According to B3LYP-D4/C-PCM, the second transition state in the aqueous cleavage of the Si-O bond of Si(OH)3-OAl(OH)3⁻ (a cluster model of a silicate of Al) by F⁻ (3 further explicit waters, etchant at 1 mol/L, associative path; at this point: Si-O breaks and 2 H transfers) (remark: continuum solvation is poor at so high a charge) has a silicon–oxygen separation along the bond to the leaving group of 2.255 angstrom and an absolute value of the imaginary frequency of 162 cm-1.
At the r2SCAN with semicore states level, a Zn atom (bonded to 4 O at 1.90 to 2.07 Å) in amorphous ternary oxide containing gallium and zinc in a mole ratio of 1 to 1 (quenched sample no. 1, free of defects) (remark: such values missed their lab check; a learned potential made the glass) shows a ⁶⁷Zn quadrupole coupling C_Q (eQV_zz/h) of -25.5 MHz.